NbMnP(010) surface (space group Pnma, No. 62), 7.1 Å thick film
functional: DFT (LDA)
magnetization M: 0.41 μB per atom

CrTaO<sub>4</sub>(100) surface (space group Pmn2<sub>1</sub>, No. 31), 9.1 Å thick film
functional: DFT-PBEsol
magnetization M: 0.50 μB per atom

EuAl2Si2 (space group P-3m1), (11-20) surface, 4.2 Å film
functional: DFT-PBE
magnetization M: 1.40 μB per atom

Rb<sub>4</sub>MoSeS<sub>3</sub> (space group R3m, No. 160)
functional: HSE06@PBE
magnetization M: 0.22 μB per atom

CoPd (space group Pmmn, No. 59)
functional: DFT-PBEsol
magnetization M: 1.06 μB per atom
expt.: CoPd (Fm-3m): saturation moment per atom 1.16 μB (extrapolated to 0 K and infinite field, magnetic induction)

VPtSe2Te2 (space group #8), ultrathin sheet, 2-layer stack
functional: vdW-DF-cx
magnetization M: 0.13 μB per atom

Fe, slab model of the (0001) surface, about 10 Å thick, with cobalt in place of the outermost iron
functional: DFT (r2SCAN)
magnetization M: 2.29 μB per atom

CoCu<sub>2</sub>(110) surface (space group C2/m, No. 12), 9.4 Å thick film
functional: DFT (r2SCAN)
magnetization M: 0.63 μB per atom

Fe<sub>2</sub>CoMn(110) surface (space group P4/mmm, No. 123), 7.8 Å thick film
functional: DFT-PBEsol
magnetization M: 2.09 μB per atom

BaMnAu2 (space group P4/mmm), (110) surface, 7.3 Å film
functional: RPBE
magnetization M: 1.13 μB per atom

tetragonal rutile VO<sub>2</sub>(100) surface, 4.5 Å thick film
functional: DFT (r2SCAN)
magnetization M: 0.33 μB per atom

B2 CoFe (space group Pm-3m), (110) surface, 5.9 Å film
functional: DFT-PBEsol
magnetization M: 2.22 μB per atom

PtCu, slab model of the (11-20) surface, ~10 Å thick ({110} of the parent cubic lattice), outermost Cu replaced by Co
functional: AM05
magnetization M: 0.36 μB per atom

PrH<sub>3</sub>O<sub>3</sub>(0001) surface (space group P6<sub>3</sub>/m, No. 176), 3.7 Å thick film
functional: DFT (r2SCAN)
magnetization M: 0.29 μB per atom

NiFe(11-20) surface (space group R-3m, No. 166), 7.4 Å thick film
functional: WC
magnetization M: 1.68 μB per atom

Fe<sub>2</sub>Ni<sub>2</sub>AsP(11-20) surface (space group R-3m, No. 166), 5.6 Å thick film
functional: PW91
magnetization M: 0.52 μB per atom